Calculations on polar orthorhombic (Pca21) ZrO2 with La on 6.25% of the cation sites and compensating vacancies on 1.56% of the O sites ((111) film at +1% biaxial strain, one quasi-random Zr30La2O63 cell, single domain, axis 1 the long one and 3 along the polarization as counted from fluorite) with r2SCAN+rVV10 yield a clamped-ion term e33^(0) of 0.60 C/m², a piezoelectric tensor component e33, internal-displacement contribution of -2.15 C/m² and a frozen-ion elastic constant C33 of 399 GPa.
With r2SCAN+rVV10, we obtain for wurtzite GaN with Zn on 16.7% of the cation sites and Ti on 16.7% of the cation sites (stress-free, one quasi-random Ga32Zn8Ti8N48 cell, single domain) a clamped-ion term e33^(0) of -1.03 C/m², a piezoelectric tensor component e33, internal-displacement contribution of 2.00 C/m² and a frozen-ion elastic constant C33 of 417 GPa.
With r2SCAN+rVV10, we obtain for wurtzite Al0.75Sc0.25N with Ga on 8.33% of the cation sites ((0001) film at 0% biaxial strain, one quasi-random Al32Sc12Ga4N48 cell, single domain) a clamped-ion term e33^(0) of -0.55 C/m², a piezoelectric tensor component e33, internal-displacement contribution of 2.67 C/m² and a frozen-ion elastic constant C33 of 390 GPa.
Calculations on Be-doped wurtzite ZnO with Be on 33.3% of cation sites (stress-free, one quasi-random Zn32Be16O48 cell, single domain) with r2SCAN+rVV10 yield a clamped-ion term e33^(0) of -0.63 C/m², a piezoelectric tensor component e33, internal-displacement contribution of 1.67 C/m² and a frozen-ion elastic constant C33 of 367 GPa.